Calculated properties

HSE06 on r²SCAN geometries run on silicon dioxide [P41212], α-cristobalite, uniaxial tension along [100], other stresses relaxed (remark: on a coarse k-mesh that may miss the band edges) finished: E_g at the highest stress reached with r2SCAN = 3.18 eV
r²SCAN ΔSCF on r²SCAN+rVV10 geometries run on (001)-oriented monoclinic HfO2 after surface hydroxylation (7.6 × 10¹⁴ OH/cm² in bridging sites), Hf atom (in C4H12HfN2; bonded to 2 N, and to 3 O of the surface) of the adsorbed product of the step O-H* + O-Hf(NMe2)3* → (O)2Hf(NMe2)2* + HNMe2 (earlier: Hf(NMe2)4 binds at O-H and loses NMe2 as HNMe2), 0.95 nm⁻² coverage (remark: its lab check passed, but had no case like this; the product may have lower forms; less sure for a transition metal in a compound) finished: Hf 4f7/2 binding energy shift relative to the substrate peak = -0.51 eV, Hf 4f7/2 core-level shift excluding final-state screening, relative to the same line of the substrate = -0.66 eV, final-state (screening) contribution to the Hf 4f7/2 binding energy shift from the substrate line = 0.15 eV